Computed values

DFT-HSE06 gives O_i point defect near the interface of a-HfO2 on a-SiO2 (3.4 Å into the amorphous HfO2 from interface 2, bonded to 2 O at charge +2, bonded to 4 Hf at charge -2, Fermi level at the VBM of amorphous HfO2, against O2 molecules) (remark: one site in one model; its depth differs with its charge; not checked against measurements) a formation energy (q = +1) of 0.81 eV. rev-vdW-DF2 predicts that COOH(ads) on Rh(100) (remark: this method missed its lab check) has a ΔEf (vs. H2O(g), CH4(g), H2(g)) of 0.93 eV. optB88-vdW//rev-vdW-DF2 predicts that cyclo[CH(O)CHCH2CH2CHCH](ads) on Ir(100) (remark: the same calculation in rev-vdW-DF2 missed its lab check) has a ΔEf (vs. H2O(g), CH4(g), H2(g)) of 4.32 eV. HISS predicts that Ge on Si's site near the interface of SiO2 on Si0.75Ge0.25(110) strained to Si (5.0 Å into the amorphous SiO2 from interface 1, at a site bonded to 4 O, Fermi level at the VBM of Si0.75Ge0.25, against Ge and Si) (remark: one site in one model; not checked against measurements) has a formation energy (q = 0) of 3.96 eV. r2SCAN+rVV10//rev-vdW-DF2 predicts that C2H5 adsorbed on Mo(110) precovered with 1.1 PhMe per nm² (1.75 nm² cell) (remark: the same calculation in rev-vdW-DF2 missed its lab check on clean surfaces) has a formation energy (reference species: CH4(g), H2(g)) of 0.50 eV. DFT-r2SCAN gives O_i point defect near the interface of a-Al2O3 on a-InGa3Zn2O8 (0.8 Å into the amorphous InGa3Zn2O8 from interface 1, bonded to 1 O + 1 Zn at charge +1, bonded to 1 Al + 1 Ga + 1 Zn at charge -2, Fermi level at the VBM of amorphous InGa3Zn2O8, against O2 molecules) (remark: one site in one model; includes a wider rearrangement of the stack; the defect moves or rebonds away from this site; not converged with the cell's size; its depth differs with its charge; not checked against measurements) a formation energy (q = -2) of 3.04 eV. rev-vdW-DF2 predicts that SiH3SiH2SiH2 on EtCp-covered Ni/Si-terminated NiSi(111) (1.9 EtCp per nm²) (1.54 nm² cell) (remark: this method missed its lab check on clean surfaces) has a formation energy (reference species: SiH4(g), H2(g)) of -1.06 eV. RPBE//rev-vdW-DF2 predicts that SiH3SiH2 adsorbed on Si-terminated tetragonal WSi2(112) precovered with 4.0 N(CH3)2 per nm² (1.24 nm² cell) (remark: the same calculation in rev-vdW-DF2 missed its lab check on clean surfaces) has a formation energy (reference species: SiH4(g), H2(g)) of 0.67 eV and a weakening of adsorption relative to the clean surface (positive if weaker) of 1.08 eV. rev-vdW-DF2 gives SiH2Cl on Si-terminated NbSi2(10-12) with 6.5 Br atoms per nm² preadsorbed (1.53 nm² cell) (remark: this method missed its lab check on clean surfaces; the surface itself rearranges) a ΔEf (vs. SiH4(g), HCl(g), H2(g)) of -0.83 eV and a weakening of adsorption relative to the clean surface (positive if weaker) of 0.95 eV. HISS predicts that Ga_Si near the a-SiO2/a-InGaZnO4 interface (5.7 Å into the amorphous SiO2 from interface 1, at a site bonded to 4 O, Fermi level at the VBM of amorphous InGaZnO4, against α-Ga and Si) (remark: one site in one model; a hybrid's energy for a metal is a doubtful reference; not checked against measurements) has a formation energy (q = +1) of 6.29 eV, a formation energy (q = 0) of 6.81 eV and a formation energy (q = -1) of 7.92 eV. RPBE//rev-vdW-DF2 gives H adatom on Al-terminated RuAl(100) at an H precoverage of 11.2 nm⁻² (1.61 nm² cell) (remark: the same calculation in rev-vdW-DF2 missed its lab check on clean surfaces) a H2(g)-referenced formation energy of -0.11 eV. rev-vdW-DF2 predicts that NH2* on Al/Co-terminated CoAl(110) precovered with 3.3 I*/nm² (0.91 nm² cell) (remark: this method missed its lab check on clean surfaces) has a formation energy (reference species: NH3(g), H2(g)) of -0.74 eV and a weakening of adsorption relative to the clean surface (positive if weaker) of -0.12 eV.